{"formula": "hydroxylated α-cristobalite SiO2(101) with 4.9 single silanols per nm²", "case": "reaction Co(CO)3(NO) → Co(CO)2(NO)* + CO (neutral ligand's displacement), in-plane supercell area 1.63 nm²", "xc": "r2SCAN+rVV10", "Co-O distance at the transition state (a bond that the reaction forms) [Å]": 2.25, "Co-C distance at the transition state (a bond that the reaction breaks) [Å]": 2.68, "lower bound on the transition state's imaginary frequency [cm-1]": 135}